When CdAl2SiO6 (space group R3) is calculated with PBEsol, the ΔHf is -2.49 eV per atom.
When Au3AgIn3Sn2 (space group C2221) is calculated with HSE06, the ΔHf is -0.17 eV per atom.